DFT results

crystal; space group; system; theory; remark; result
C; P63/mmc; graphite-like structure, [10-10] tensile loading, zero lateral and shear stresses; r²SCAN+rVV10; -; stiffness of the softest long-wavelength acoustic wave (at 15% tensile strain) 3.3 GPa
GaN; P63mc; wurtzite structure, under a constant hydrostatic pressure of 4 GPa, in tension along [0001], other stresses relaxed, stress and strain counted from the hydrostatic state; r2SCAN; -; stiffness of the softest long-wavelength acoustic wave (at 12.5% tensile strain) 57.2 GPa
AlN; P63mc; wurtzite, [2-1-10] tension at a fixed hydrostatic pressure of 4 GPa, other stress components relaxed, stress and strain relative to the hydrostatic state; r2SCAN; -; stiffness of the softest long-wavelength acoustic wave (at 15% tensile strain) 18.0 GPa
Ga2O3; C2/m; β-gallia type, b < c < a setting, β = 104°, biaxially strained with εxx = εyy ≥ 0 and σzz = 0, z normal to (010); r2SCAN; past the first instability in r2SCAN; stiffness of the softest long-wavelength acoustic wave (at 8% biaxial strain) -28.3 GPa